First-principles data

CeNiSi (space group I41md) was studied in HISS, where its calculated E_gap equals 0.00 eV. SrMg₅ (space group P6/mmm, no. 191) was studied in HSE06, where its calculated E_gap equals 0.00 eV. CoCuAl (space group I4mm) (+1.5% uniaxial strain along [100]) was studied in OFR2, where its calculated E_gap equals 0.00 eV. Nb₃V (space group Cmcm, no. 63) (ε_[001] = -2%, uniaxial) was studied in LDA, where its calculated E_gap equals 0.00 eV. Within HSE06, Cd₂Zn₃Se₃Te₂ (space group Cm, no. 8) is found to have a calculated E_gap of 1.58 eV. Within PBEsol+SOC, MnAgCuAl (space group F-43m, no. 216) is found to have a calculated E_gap of 0.00 eV. Within HSE06, FeIn₂SnO₆ (space group R-3, no. 148) (FM) is found to have a calculated E_gap of 0.00 eV. C₂₈H₁₂F₄N₄O₂S₂ (space group P-1, no. 2) (pressure: 1 GPa) was studied in rVV10, where its calculated E_gap equals 0.25 eV. Within TASK, HfTi₂SSe₅ (space group P3m1, no. 156) is found to have a calculated E_gap of 0.17 eV. C₅Cl₂BrI₂N (space group P2₁/c, no. 14) was studied in rVV10, where its calculated E_gap equals 2.33 eV. PO₂ (space group Im-3, no. 204) was studied in HSE06+D3(BJ), where its calculated E_gap equals 4.87 eV. Within PBE0, Li₃NbS₂Se₂ (space group Cc, no. 9) (remark: doubtful: a label or description may not fit the structure that was computed) is found to have a calculated E_gap of 4.12 eV. PbTi₃O₇ (space group P2₁/m, no. 11) was studied in HSEsol, where its calculated E_gap equals 3.20 eV. As measured, unstrained Zn2SiO4 (willemite, R-3) has a band gap of 5.4 eV. Within HSE06, Zn₂SiO₄-V (space group Imma, no. 74) (-3% biaxial strain parallel to (001)) is found to have a calculated E_gap of 4.28 eV. Within HSE06, Y₃Pt₂Ag₃ (space group P-62m, no. 189) is found to have a calculated E_gap of 0.00 eV. Within r²SCAN, Zr5Te4 (space group I4/m) (+1% uniaxial strain along [100]) is found to have a calculated E_gap of 0.00 eV. Within HISS+SOC, Nb2Sn3Ge (space group Fdd2) is found to have a calculated E_gap of 0.00 eV. Ti₂BiSb₃ (space group Fmm2, no. 42) was studied in r²SCAN, where its calculated E_gap equals 0.00 eV. Ta2MoSe4Te2 (space group P3m1) (+4.5% biaxial strain in the (0001) plane, other dimensions held) was studied in optB88-vdW, where its calculated E_gap equals 0.00 eV. Within HSE06, Mo7Co6 (space group R-3m) is found to have a calculated E_gap of 0.00 eV. SnSc₆Te₁₀ (space group R-3m, no. 166) (+3% biaxial (0001) strain at constant perpendicular cell length) was studied in HSE06+D3, where its calculated E_gap equals 0.89 eV. Pd5Cu (space group P-6m2) was studied in HSE06, where its calculated E_gap equals 0.00 eV. Cd₂ZnS₂Se (space group P3m1, no. 156) was studied in GW (G0W0@LDA), where its calculated E_gap equals 1.14 eV. Within PBEsol, Mg₂YAsO₆ (space group R3, no. 146) (R3 atomic arrangement with 23% mixed pairs) is found to have a calculated E_gap of 3.59 eV.